Fe3B7O13Cl (R3c) by r2SCAN+U -> magnetization M 0.00 μB per atom
Mg6CrS8 (Fm-3m) by r²SCAN -> magnetization M 0.16 μB per atom
NbFe2Pt9 (P4/mmm) by r²SCAN -> magnetization M 0.00 μB per atom
TaMnFeGa (F-43m) by r²SCAN -> magnetization M 1.24 μB per atom
Ni9InGe2 (P4/mmm) by r²SCAN -> magnetization M 0.11 μB per atom
ordered YIn0.5Al0.5 (Amm2) by r²SCAN -> magnetization M 0.13 μB per atom
La2NiRh4Ge3 (P-4m2) by r²SCAN -> magnetization M 0.00 μB per atom
La21Mn8C12Bi7 (Fm-3m) by r²SCAN -> magnetization M 0.00 μB per atom